Simulation summary

BeHgTe5Zn3 (space group Imm2, orthorhombic) by PET-OMAD-S (machine-learned potential) -> cell volume per atom 28.0 Å^3/atom